Calculated properties

Task: estimate the r²SCAN result for the Σ17 (410)[001] symmetric tilt grain boundary in fcc Au (remark: not checked against measurements).
Answer: work of separation relative to the crystal's relaxed free surfaces 1.78 J/m^2 and ideal work of cleavage of the bulk crystal on the GB planes 2.20 J/m^2